Computed values

compound & space group & theory & closest N–H contact distance [Å] & closest C–O contact distance [Å] & closest Mo–O contact distance [Å] \\
\hline
CH$_{4}$MoN$_{2}$O$_{4}$ & P2/c, #13 & r2SCAN+rVV10 & 1.01 & 1.28 & 1.71 \\